Calculated properties

Task: estimate the rev-vdW-DF2 result for CoCl3 (R-3).
Answer: ΔEf -0.82 eV/atom